Task: estimate the DFT-r2SCAN result for tetragonal YMgRh4In2 (space group #123).
Answer: rms displacement along one axis at 0 K (Y) 0.035 Å, rms displacement along one axis at 0 K (Mg) 0.054 Å, rms displacement along one axis at 0 K (Rh) 0.036 Å and rms displacement along one axis at 0 K (In) 0.034 Å

Q: What does DFT-r2SCAN give for Sr2GdRuO6 (space group P21/c)?
A: The rms displacement along one axis at 0 K (Sr) is 0.042 Å, the rms displacement along one axis at 0 K (Gd) is 0.030 Å, the rms displacement along one axis at 0 K (Ru) is 0.029 Å and the rms displacement along one axis at 0 K (O) is 0.060 Å.

Q: What does DFT-r2SCAN give for monoclinic Ni2FeSe4 (space group #12)?
A: The rms displacement along one axis at 0 K (Ni) is 0.044 Å, the rms displacement along one axis at 0 K (Fe) is 0.051 Å and the rms displacement along one axis at 0 K (Se) is 0.042 Å.

Task: estimate the DFT-r2SCAN result for monoclinic Sr2GaGeN (space group #11).
Answer: rms displacement along one axis at 0 K (Sr) 0.043 Å, rms displacement along one axis at 0 K (Ga) 0.042 Å, rms displacement along one axis at 0 K (Ge) 0.045 Å and rms displacement along one axis at 0 K (N) 0.064 Å

Task: estimate the DFT-r2SCAN result for pyrochlore calcium pyroantimonate.
Answer: rms displacement along one axis at 0 K (Ca) 0.047 Å, rms displacement along one axis at 0 K (Sb) 0.027 Å and rms displacement along one axis at 0 K (O) 0.054 Å

Q: What does DFT-r2SCAN give for Ca2BiVO6 (space group Cmc21)?
A: The rms displacement along one axis at 0 K (Ca) is 0.050 Å, the rms displacement along one axis at 0 K (Bi) is 0.031 Å, the rms displacement along one axis at 0 K (V) is 0.040 Å and the rms displacement along one axis at 0 K (O) is 0.062 Å.

Q: What does DFT-r2SCAN give for CsCl-type VFe?
A: The rms displacement along one axis at 0 K (V) is 0.040 Å and the rms displacement along one axis at 0 K (Fe) is 0.041 Å.

Q: What does DFT-r2SCAN give for trigonal K2MgRuH6 (space group #164)?
A: The rms displacement along one axis at 0 K (K) is 0.067 Å, the rms displacement along one axis at 0 K (Mg) is 0.060 Å, the rms displacement along one axis at 0 K (Ru) is 0.041 Å and the rms displacement along one axis at 0 K (H) is 0.147 Å.

Task: estimate the DFT-r2SCAN result for Sr2MgGe2O7 melilite.
Answer: rms displacement along one axis at 0 K (Sr) 0.043 Å, rms displacement along one axis at 0 K (Mg) 0.051 Å, rms displacement along one axis at 0 K (Ge) 0.037 Å and rms displacement along one axis at 0 K (O) 0.062 Å

Q: What does r2SCAN+U give for trigonal CoPtF6 (space group #163)?
A: The rms displacement along one axis at 0 K (Co) is 0.042 Å, the rms displacement along one axis at 0 K (Pt) is 0.029 Å and the rms displacement along one axis at 0 K (F) is 0.061 Å.

Task: estimate the DFT-r2SCAN result for hexagonal LaNiIn (space group #189).
Answer: rms displacement along one axis at 0 K (La) 0.039 Å, rms displacement along one axis at 0 K (Ni) 0.054 Å and rms displacement along one axis at 0 K (In) 0.040 Å

Task: estimate the DFT-r2SCAN result for trigonal InHfTaO6 (space group #163).
Answer: rms displacement along one axis at 0 K (In) 0.033 Å, rms displacement along one axis at 0 K (Hf) 0.029 Å, rms displacement along one axis at 0 K (Ta) 0.028 Å and rms displacement along one axis at 0 K (O) 0.053 Å